crystal & space group & system & method & remark & highest optical phonon frequency at Γ [1/cm] \\
\hline
Mn₄GaAl intermetallic & Cmmm, orthorhombic & biaxial ε∥ = -1.2%, (001) plane & PET-OMat-S (machine-learned potential) & without LO-TO splitting & 375 \\